First-principles data

crystal	case	theory	remark	electric quadrupole coupling constant C_Q of the O-17 nucleus [MHz]	EFG asymmetry parameter η
low-density a-InGaZnO4 model with ρ = 4.75 g·cm⁻³	O atom (bonded to 1 In and 2 Zn; 3.28 Å from the defect) at interstitial H (charge +1; as a hydroxyl; nearest metals In at 2.6 Å, In at 2.6 Å, In at 3.0 Å, Ga at 3.0 Å and Zn at 3.3 Å)	r²SCAN	such values missed their lab check; a learned potential made the glass	4.69	0.83